CaGaGeN3 [Cc] | a fit to the RPA's screening (on r²SCAN's bands) | screening parameter: 1.38 Å⁻¹
TeO3 [Im-3] | a fit to the RPA's screening (on r²SCAN's bands) | screening parameter: 1.39 Å⁻¹
triclinic MoTe3O12 [P-1, #2] | a fit to the RPA's screening (on r²SCAN's bands) | screening parameter: 1.39 Å⁻¹